DFT results

Q: What does r2SCAN+rVV10 shifted to the HSE06 gap give for BiCdSe2Br (Pnma)?
A: The static refractive index n(0) is 3.02, the high-frequency dielectric constant ε∞ is 9.12, the real part of the complex refractive index at 589 nm is 3.51, the zero-frequency electronic birefringence Δn(0) is 0.272, the birefringence at a wavelength of 589 nm is 0.493 and the photon energy hν at the 1 per micron onset of direct absorption is 2.43 eV.

Task: estimate the r2SCAN result for Cu7Ag (C2/m).
Answer: elastic constant C44 42.1 GPa, elastic constant C55 44.3 GPa, elastic constant C66 66.4 GPa, elastic constant C15 24.2 GPa, elastic constant C25 -26.1 GPa and elastic constant C35 1.8 GPa